DFT results

interface between RuSc and amorphous ZrO2 by DFT (r2SCAN) (remark: a learned potential made the glass) -> work function of the parted electrode 3.319 eV, unrelaxed work of separation 4.328 J/m²
interface between crystalline IrMo and amorphous ZrO2, with 4.5 O/nm² at the interface by DFT (r2SCAN) (remark: a learned potential made the glass) -> work function of the parted electrode 5.573 eV, unrelaxed work of separation 3.158 J/m²
Ca3Pb on amorphous HfO2 by DFT (r2SCAN) (remark: a learned potential made the glass) -> work function of the parted electrode 2.835 eV
interface between Ir3Ta and amorphous ZrO2 by DFT (r2SCAN) (remark: a learned potential made the glass) -> work function of the parted electrode 4.598 eV, unrelaxed work of separation 2.766 J/m²
interface between CrRu and amorphous ZrO2 by DFT (r2SCAN) (remark: a learned potential made the glass) -> work function of the parted electrode 4.214 eV, unrelaxed work of separation 2.684 J/m²
interface between crystalline PtTc and amorphous ZrO2, with 2 O/nm² at the interface by DFT (r2SCAN) (remark: a learned potential made the glass) -> work function of the parted electrode 5.672 eV, unrelaxed work of separation 2.455 J/m²
Mo3Hf on amorphous HfO2 by DFT (r2SCAN) (remark: a learned potential made the glass) -> work function of the parted electrode 3.724 eV, unrelaxed work of separation 3.367 J/m²
interface between crystalline TiWN2 and amorphous Al2O3, with 7 O/nm² at the interface by DFT (r2SCAN) (remark: a learned potential made the glass) -> work function of the parted electrode 6.254 eV
interface between crystalline Ag3Ni and amorphous Al2O3, with 4.5 O/nm² at the interface by DFT (r2SCAN) (remark: a learned potential made the glass) -> work function of the parted electrode 5.387 eV, unrelaxed work of separation 2.396 J/m²
interface between crystalline V3NbN4 and amorphous ZrO2 by DFT (r2SCAN) (remark: a learned potential made the glass) -> work function of the parted electrode 3.107 eV, unrelaxed work of separation 1.917 J/m²
crystalline Ir3Pt on amorphous ZrO2 by DFT (r2SCAN) (remark: a learned potential made the glass) -> work function of the parted electrode 5.601 eV, unrelaxed work of separation 1.344 J/m²
interface between PtY and amorphous ZrO2 by DFT (r2SCAN) (remark: a learned potential made the glass) -> work function of the parted electrode 3.077 eV, unrelaxed work of separation 3.072 J/m²
crystalline CrRu on amorphous HfO2 with 4.5 O/nm² between them by DFT (r2SCAN) (remark: a learned potential made the glass) -> work function of the parted electrode 5.315 eV, unrelaxed work of separation 2.413 J/m²
interface between crystalline Hf3MoN4 and amorphous ZrO2, with 4.5 O/nm² at the interface by DFT (r2SCAN) (remark: a learned potential made the glass) -> work function of the parted electrode 5.762 eV
Nb3V on amorphous ZrO2 by DFT (r2SCAN) (remark: a learned potential made the glass) -> work function of the parted electrode 3.919 eV, unrelaxed work of separation 3.410 J/m²
interface between GaOs and amorphous Al2O3 by DFT (r2SCAN) (remark: a learned potential made the glass) -> work function of the parted electrode 4.323 eV, unrelaxed work of separation 0.799 J/m²
interface between crystalline VAlN2 and amorphous Al2O3, with 2 O/nm² at the interface by DFT (r2SCAN) (remark: a learned potential made the glass) -> work function of the parted electrode 4.873 eV, unrelaxed work of separation 3.317 J/m²
interface between crystalline Ni3Ti and amorphous HfO2, with 2 O/nm² at the interface by DFT (r2SCAN) (remark: a learned potential made the glass) -> work function of the parted electrode 4.563 eV, unrelaxed work of separation 3.605 J/m²
interface between crystalline NbWC2 and amorphous ZrO2, with 4.5 O/nm² at the interface by DFT (r2SCAN) (remark: a learned potential made the glass) -> work function of the parted electrode 5.372 eV
Al3W on amorphous Al2O3 by DFT (r2SCAN) (remark: a learned potential made the glass) -> work function of the parted electrode 4.223 eV, unrelaxed work of separation 1.502 J/m²
interface between crystalline Mo3Pd and amorphous Al2O3, with 7 O/nm² at the interface by DFT (r2SCAN) (remark: a learned potential made the glass) -> work function of the parted electrode 5.376 eV, unrelaxed work of separation 1.619 J/m²
interface between crystalline Hf3Re and amorphous HfO2, with 2 O/nm² at the interface by DFT (r2SCAN) (remark: a learned potential made the glass) -> work function of the parted electrode 4.033 eV, unrelaxed work of separation 3.906 J/m²
Ti3Mn on amorphous HfSiO4 by DFT (r2SCAN) (remark: a learned potential made the glass) -> work function of the parted electrode 3.419 eV, unrelaxed work of separation 3.067 J/m²
interface between Zn and amorphous HfSiO4 by DFT (r2SCAN) (remark: a learned potential made the glass) -> work function of the parted electrode 4.178 eV, unrelaxed work of separation 0.463 J/m²
interface between largely disordered HfLa and amorphous ZrO2, with 4.5 O/nm² at the interface by DFT (r2SCAN) (remark: a learned potential made the glass) -> work function of the parted electrode 2.953 eV
interface between crystalline HfWN2 and amorphous HfSiO4, with 4.5 O/nm² at the interface by DFT (r2SCAN) (remark: a learned potential made the glass) -> work function of the parted electrode 5.042 eV
interface between crystalline Ta and amorphous HfSiO4, with 2 O/nm² at the interface by DFT (r2SCAN) (remark: a learned potential made the glass) -> work function of the parted electrode 4.663 eV, unrelaxed work of separation 2.005 J/m²
interface between crystalline Ti3ZrC4 and amorphous Al2O3, with 4.5 O/nm² at the interface by DFT (r2SCAN) (remark: a learned potential made the glass) -> work function of the parted electrode 4.556 eV
interface between Ir3Ti and amorphous Al2O3 by DFT (r2SCAN) (remark: a learned potential made the glass) -> work function of the parted electrode 4.296 eV, unrelaxed work of separation 1.937 J/m²
interface between crystalline Ta3Mo and amorphous Al2O3, with 7 O/nm² at the interface by DFT (r2SCAN) (remark: a learned potential made the glass) -> work function of the parted electrode 5.051 eV, unrelaxed work of separation 2.186 J/m²
interface between crystalline TiAlC2 and amorphous Al2O3, with 7 O/nm² at the interface by DFT (r2SCAN) (remark: a learned potential made the glass) -> work function of the parted electrode 5.497 eV
W3Al on amorphous HfSiO4 by DFT (r2SCAN) (remark: a learned potential made the glass) -> work function of the parted electrode 4.195 eV, unrelaxed work of separation 1.487 J/m²